Computed values

Ca8TeS7 (space group Fm-3m)
functional: r2SCAN meta-GGA
electronic permittivity by r2SCAN: 4.79

B4 C1 (space group C2, No. 5)
functional: r2SCAN meta-GGA
electronic permittivity by r2SCAN: 6.81

zincblende MgS
functional: r2SCAN meta-GGA
electronic permittivity by r2SCAN: 3.76
measured: MgS (rock salt, Fm-3m): electronic permittivity 5.1

Ca2PbO4 (space group Pbam)
functional: r2SCAN meta-GGA
electronic permittivity by r2SCAN: 4.27

B12 Be1 N2 (space group R-3m, No. 166)
functional: r2SCAN meta-GGA
electronic permittivity by r2SCAN: 6.41

O3 Te1 (space group Im-3, No. 204)
functional: r2SCAN meta-GGA
electronic permittivity by r2SCAN: 4.42